Simulation summary

As on Ga's site near the interface of Al2O3 on As-terminated In0.5Ga0.5As(001), 2.2 Å into the In0.5Ga0.5As from interface 2, the lower As-terminated (001) face of In0.5Ga0.5As against Al2O3, at a site bonded to 4 As
functional: HSE
remark: one site in one model; this method missed its lab check
isotropic part of the 75As hyperfine tensor at the atom with the largest spin, charge state +1: 574.0 MHz